Rh(CH2CHCH2)* dissociation to Rh(CH2CCH2)* + H* on Si-terminated RhSi(011), a MnP-type structure indexed with b < a < c by r²SCAN+rVV10//rev-vdW-DF2 (remark: this method puts whole depositions too far uphill) → reaction energy for separately adsorbed reactants and products 0.66 eV
otherwise bare Si(001)-(2×1), reaction B(C2H5)2* → BC2H5* + H* + C2H4(g) (β-hydride elimination; the group's β H atom goes to a surface Si atom that is two bonds from its site) at the two atoms of one dimer (Si-B(C2H5)2 and Si-H), 2.36 nm² surface cell by rev-vdW-DF2//r²SCAN+rVV10 (remark: not checked against measurements) → reaction energy including product desorption 2.25 eV
bare NiAl(110) surface, reaction RuCp2 → C10H9Ru* + H* (by C-H scission; RuCp2 = bis(cyclopentadienyl)ruthenium), 0.92 nm² supercell by RPBE//r²SCAN+rVV10 (remark: not checked against measurements) → energy of the adsorbed products relative to the separated reactants, with surface annealing 0.94 eV
Langmuir–Hinshelwood step CuCl(ad) + Al(CH3CH(CH2)CH3)2(ad) → Cu(ad) + Al(CH3CH(CH2)CH3)2Cl(ad) on Al-terminated θ-CuAl2(001) by optB88-vdW//rev-vdW-DF2 (remark: this method puts whole depositions too far uphill; the surface itself rearranges) → reaction energy for separately adsorbed reactants and products -0.29 eV